First-principles data

When the reaction Ir(C2H4)2Cp(g) + 16/5 N2H4(g) → Ir(s) + 32/5 HCN(g) + 9/2 H2(g) + 13/5 CH4(g) is calculated with CCSD(T) with measured sublimation enthalpies, the change in enthalpy on reaction, ΔH, at 298 K is 1.24 eV.

We ran ωB97M(2) with measured sublimation enthalpies and rev-vdW-DF2's formation energy of the solid on the reaction Ti(N(CH3)2)3Cp(g) + 2 H2(g) + 2 SiH4(g) → TiSi2(s) + 3 HCN(g) + 8 CH4(g) (remark: the same calculation in ωB97M-V missed its lab check) and found that its change in enthalpy on reaction, ΔH, at 298 K is -2.90 eV.

We ran ωB97M-V with measured sublimation enthalpies on the reaction Ru(hfac)2(CO)2(g) + 18 H2O(g) → Ru(s) + 12 CO2(g) + 13 H2(g) + 12 HF(g) (hfac: hexafluoroacetylacetonate) (remark: this method missed its lab check) and found that its change in enthalpy on reaction, ΔH, at 298 K is -0.08 eV.

We ran ωB97M(2) with measured sublimation enthalpies on the deposition reaction W(CO)6 + 3 O2 → W + 6 CO2 (solid W, all other species gaseous) (remark: the same calculation in ωB97M-V missed its lab check) and found that its change in enthalpy on reaction, ΔH, at 298 K is -14.02 eV.